DFT results

At the r²SCAN+rVV10//rev-vdW-DF2 level, dissociation of adsorbed CH2OH into CHOH* and H* on Si-terminated Mo3Si(110) (remark: not checked against measurements) shows a ΔE of reaction with adsorbates at infinite separation of 0.56 eV. According to LAK on r²SCAN geometries, a Zn atom (bonded to 4 O at 1.95 to 2.04 Å) in amorphous phase of In-Ga-Zn-O with 2:2:1 cation stoichiometry (melt-quench model no. 4, without defects) (remark: such values missed their lab check; a learned potential made the glass) has a QCC C_Q for Zn-67 of -4.4 MHz. According to scalar-relativistic r²SCAN, a free pair of neutral chlorine and xenon atoms (lowest electronic state identified) has a gap from the lowest to the next electron configuration found with the atoms 0.8 Å apart of 0.34 eV, a gap from the lowest to the next electron configuration found with the atoms 0.9 Å apart of 0.16 eV, a gap from the lowest to the next electron configuration found with the atoms 1.2 Å apart of 0.09 eV and a gap from the lowest to the next electron configuration found with the atoms 1.3 Å apart of 0.67 eV. According to r²SCAN, CoNb4P (P4/mcc, No. 124) (r2SCAN-relaxed structure) has a ρλ along the a axis at constant λ of 21.5 ×10⁻¹⁶ Ω m², a product of bulk resistivity and electron mean free path for current along c, with constant mean free path of 17.5 ×10⁻¹⁶ Ω m² and a ratio λ/⟨σ⟩ of mean free path to direction-averaged conductivity (constant λ) of 20.0 ×10⁻¹⁶ Ω m². According to r²SCAN+rVV10, the band of the O-H stretch of OH bonded to two Al (the higher in wavenumber of 2 such; 3 modes per cell) at the reacting site after the step O-H* + O-HfCl3* → (O)2HfCl2* + HCl (earlier: HfCl4 binds at O-H and loses Cl as HCl) on hydroxylated α-Al2O3(0001), with 15.3 bridging OH per nm² (1.4 nm² cell) (remark: such values missed their lab check in r2SCAN+rVV10; the product may have lower forms) has a minimum harmonic wavenumber among the band's modes of 3824 cm^-1 and a ν̃_harm of the band's highest-wavenumber component of 3862 cm^-1. According to r²SCAN+rVV10 on rescaled PBEsol geometries, the (6 -1 1) surface of RuAl (Pm-3m) (unreconstructed, vicinal to Al-ended (100), third lowest-energy edge termination in PBEsol at midway chemical potentials, whose least coordinated atom is Al with 7 neighbours, with 1 fewer Al atom per period than the crystal and its terraces would have) (remark: not checked against measurements; run without spin, though a magnetic state lies lower) has an E_vac − E_F of 3.86 eV. At the r²SCAN level, an O atom (bonded to 1 In and 3 Zn; 3.68 Å from the defect) at interstitial H (charge -1; as a hydroxyl; nearest metals Zn at 2.3 Å, In at 2.5 Å, In at 2.8 Å, Zn at 2.8 Å and Ga at 3.1 Å) in amorphous In-Ga-Zn oxide (In:Ga:Zn = 1:1:2) (remark: such values missed their lab check; a learned potential made the glass; it may ionize in a larger cell; metals trap two of the electrons, and in HSE06 such forms are almost never as stable as charge +1; includes a lasting rearrangement of the glass; the sign means little, as η is near 1) shows a ¹⁷O quadrupolar coupling constant C_Q of 1.55 MHz and an asymmetry η_Q of the quadrupole coupling tensor of 0.94. According to HSE06 + Boltzmann transport with a constant mean free path, CoYSi2 (Cmcm, No. 63) (r²SCAN meta-GGA geometry, axes labelled b, a, c from longest to shortest) (remark: the same calculation in r2SCAN missed its lab check; so anisotropic that a polycrystal's value can lie far from the mean) has an apparent carrier concentration from the magnitude of the mean Hall coefficient at 295 K of 4.49 ×10²² cm⁻³ and a 295 K Hall mobility per nm of MFP of 1.08 cm² V⁻¹ s⁻¹.